First-principles data

Compound & System & Functional & Remark & C_Q(¹⁷O) [MHz] \\
\hline
amorphous InGaZnO4 of low density (5.24 g/cm³) & O atom (bonded to 2 In and 2 Zn; to 2 In and 1 Zn without the defect; 3.39 Å from the defect) at interstitial H (charge -1; as a hydroxyl; nearest metals In at 2.6 Å, In at 2.6 Å, Ga at 2.7 Å, Ga at 2.8 Å and In at 2.8 Å) & LAK on r2SCAN geometries & such values missed their lab check; a learned potential made the glass; metals trap two of the electrons, and in HSE06 such forms are almost never as stable as charge +1 & 4.21 \\